the transition state for the gas-phase abstraction reaction SiHCl3 + CF3 → SiCl3 + CHF3 (doublet PES) was studied in ωB97X-D3(BJ), where its r_Si–H (breaking bond) equals 1.60 Å, its Mayer bond order of the breaking Si–H bond equals 0.68, its forming C–H bond length equals 1.55 Å and its Mayer bond order between the bond-forming C and H atoms equals 0.31.